| crystal | symmetry | system | theory | result | experimental value |
|---|---|---|---|---|---|
| indium gallium phosphide (InGa$_5$P$_6$) | P3m1, trigonal | - | DFT (r2SCAN) | lattice parameter a 3.893 Å; unit-cell parameter c 19.32 Å; density 4.251 g/cm3; ⟨d$_{NN}$⟩ 2.377 Å | - |
| La-Ni compound La$_3$Ni$_2$ | Fmmm, orthorhombic | - | DFT (r2SCAN) | lattice parameter a 5.005 Å; lattice constant b 5.046 Å; unit-cell parameter c 20.59 Å; density 6.821 g/cm3; ⟨d$_{NN}$⟩ 2.986 Å; average distance d$_{avg}$ from Ni to the 8 nearest atoms 3.042 Å | - |
| Sc-Co-Ga compound Sc$_2$Co$_3$Ga | R$\bar{3}$m, rhombohedral | +1% uniaxial strain parallel to [1$\bar{1}$00] | DFT (r2SCAN) | lattice parameter a 5.040 Å; unit-cell parameter c 11.46 Å; density 6.691 g/cm3; ⟨d$_{NN}$⟩ 2.526 Å; distance from gallium to the closest atom in its first coordination shell 2.398 Å; distance from Ga to its farthest first-shell neighbor 2.398 Å | - |
| CaMgSi | F-43m | - | DFT (r2SCAN) | lattice parameter a 6.737 Å; density 2.008 g/cm3; ⟨d$_{NN}$⟩ 2.917 Å | - |
| InAlPAs | Cc, monoclinic | - | hybrid DFT (HSE06) | lattice parameter a 8.186 Å; lattice constant b 8.186 Å; unit-cell parameter c 7.047 Å; density 4.263 g/cm3; ⟨d$_{NN}$⟩ 2.443 Å; lattice angle β of the conventional cell 125.2 ° | - |
| RhGaS | Pmn21 | -1% uniaxial strain along [010] | hybrid DFT (HSE06) | lattice parameter a 2.917 Å; lattice constant b 5.341 Å; unit-cell parameter c 6.167 Å; density 7.074 g/cm3; ⟨d$_{NN}$⟩ 2.321 Å; distance from sulfur to the closest atom in its first coordination shell 2.267 Å | - |
| Hf-Zr-Zn-In compound HfZrZnIn | I4/mmm, tetragonal | under 15 GPa pressure | DFT (r2SCAN) | lattice parameter a 4.165 Å; unit-cell parameter c 16.34 Å; density 10.54 g/cm3; ⟨d$_{NN}$⟩ 2.823 Å; distance from indium to the closest atom in its first coordination shell 2.945 Å; distance from In to its farthest first-shell neighbor 3.069 Å | - |
| hafnium tantalum carbide (HfTaC$_2$) | P4/mmm, tetragonal | - | DFT (PBEsol) | lattice parameter a 3.196 Å; unit-cell parameter c 4.509 Å; density 13.83 g/cm3; ⟨d$_{NN}$⟩ 2.255 Å | Ta0.5Hf0.5C (alloy, rock salt, Fm-3m): density = 13.6 g/cm³ (X-ray diffraction) |
| barium silver antimonide (BaAgSb) | P$\bar{6}$m2, hexagonal | - | DFT (r2SCAN) | lattice parameter a 4.815 Å; unit-cell parameter c 4.790 Å; density 6.335 g/cm3; ⟨d$_{NN}$⟩ 3.076 Å | - |
| Y2Ir2Cu | Immm | - | DFT (PBEsol) | lattice parameter a 4.165 Å; lattice constant b 5.606 Å; unit-cell parameter c 8.153 Å; density 10.92 g/cm3; ⟨d$_{NN}$⟩ 2.678 Å | - |
| zirconium titanium molybdenum nitride (ZrTiMo$_2$N$_2$) | Pm, monoclinic | - | DFT (r2SCAN) | lattice parameter a 4.832 Å; lattice constant b 3.026 Å; unit-cell parameter c 5.294 Å; density 7.706 g/cm3; ⟨d$_{NN}$⟩ 2.107 Å; lattice angle β of the conventional cell 91.87 ° | - |
| ordered Ba$_{0.25}$Ca$_{0.75}$S | P4/mmm, tetragonal | - | hybrid DFT (HSE06) | lattice parameter a 4.204 Å; unit-cell parameter c 11.76 Å; density 3.083 g/cm3; ⟨d$_{NN}$⟩ 2.843 Å | - |